* gas-phase ion-pair formation e⁻ + Pd(NH2)(acac) → Pd(NH2)⁺ + acac⁻ + e⁻, acac: acetylacetonato: ωB97M-V//ωB97X-D3(BJ) (remark: not checked against measurements) 0 K thermochemical threshold energy 7.80 eV
* gas-phase dissociative ionization e⁻ + BMe2(dmp) → BMe(dmp)⁺ + CH3 + 2 e⁻, dmp: 3-dimethylaminopropyl: CCSD(T)//ωB97X-D3(BJ) (remark: not checked against measurements) 0 K thermochemical threshold energy 8.21 eV
* the gas-phase dissociative ionization e⁻ + LaH(NEtMe)2 → La(NEtMe)2⁺ (rearranged) + H + 2 e⁻: r²SCAN-D4//ωB97X-D3(BJ) (remark: not checked against measurements) 0 K thermochemical threshold energy 7.30 eV
* gas-phase electron-impact dissociative ionization of MoCl5(hmds) to MoCl5⁺ + hmds, with 2 electrons outgoing, hmds: bis(trimethylsilyl)amido: PBE0-D3(BJ)//ωB97X-D3(BJ) (remark: not checked against measurements) 0 K thermochemical threshold energy 10.56 eV
* the gas-phase ion-pair formation e⁻ + NiCl2(tmeda) → NiCl2⁻ + tmeda⁺ + e⁻, tmeda: tetramethylethylenediamine: ωB97M-V//ωB97X-D3(BJ) (remark: not checked against measurements; far from the other functionals) 0 K thermochemical threshold energy 6.63 eV
* gas-phase dissociative electron attachment e⁻ + TiCl3(hmds) → TiCl2(hmds)⁻ + Cl, hmds: bis(trimethylsilyl)amido: ωB97M-V//ωB97X-D3(BJ) (remark: not checked against measurements; far from the other functionals) 0 K thermochemical threshold energy 2.19 eV
* gas-phase dissociative electron attachment e⁻ + Co(CO)(NO)(thf) → Co(CO)(thf)⁻ (as loosely held pieces) + NO, thf: tetrahydrofuran: PBE0-D3(BJ)//ωB97X-D3(BJ) (remark: not checked against measurements; the double hybrid and the other functionals disagree) 0 K thermochemical threshold energy 2.10 eV
* SF5 + Br⁻ channel of DEA to gaseous SF5Br: CCSD(T)//ωB97X-D3(BJ) (remark: not checked against measurements) 0 K thermochemical threshold energy -1.35 eV
* gas-phase dissociative ionization e⁻ + MnCp(CO)2(PF3) → Mn(CO)2(PF3)⁺ + Cp + 2 e⁻: ωB97M-V//ωB97X-D3(BJ) (remark: not checked against measurements; the double hybrid and the other functionals disagree) 0 K thermochemical threshold energy 11.09 eV
* the gas-phase dissociative ionization e⁻ + LaH(iPr)2 → La(iPr)2 + H⁺ + 2 e⁻: PBE0-D3(BJ)//ωB97X-D3(BJ) (remark: not checked against measurements) 0 K thermochemical threshold energy 16.51 eV
* gas-phase dissociative ionization e⁻ + Sc(OEt)3 → Sc(OEt)2 + OEt⁺ (rearranged) + 2 e⁻: PBE0-D3(BJ)//ωB97X-D3(BJ) (remark: not checked against measurements) 0 K thermochemical threshold energy 11.04 eV
* gas-phase dissociative electron attachment e⁻ + NbCl4(OtBu) → NbCl3(OtBu) + Cl⁻: B2GP-PLYP-D3(BJ)//ωB97X-D3(BJ) (remark: not checked against measurements) 0 K thermochemical threshold energy -0.18 eV
* gas-phase dissociative ionization e⁻ + NbF5(OMe2) → NbF5⁺ + Me2O + 2 e⁻: PBE0-D3(BJ)//ωB97X-D3(BJ) (remark: not checked against measurements) 0 K thermochemical threshold energy 14.03 eV
* gas-phase dissociative electron attachment e⁻ + GaMe2(hmds) → GaMe2 + hmds⁻, hmds: bis(trimethylsilyl)amido: B2GP-PLYP-D3(BJ)//ωB97X-D3(BJ) (remark: not checked against measurements) 0 K thermochemical threshold energy 1.68 eV
* gas-phase ion-pair formation e⁻ + RhCp(NCMe) → RhCp⁻ + MeCN⁺ + e⁻, NCMe: acetonitrile: ωB97M-V//ωB97X-D3(BJ) (remark: not checked against measurements) 0 K thermochemical threshold energy 12.67 eV
* gas-phase dissociative ionization e⁻ + Pt(CO)3(SMe2) → Pt(CO)2(SMe2)⁺ + CO + 2 e⁻: r²SCAN-D4//ωB97X-D3(BJ) (remark: not checked against measurements) 0 K thermochemical threshold energy 8.32 eV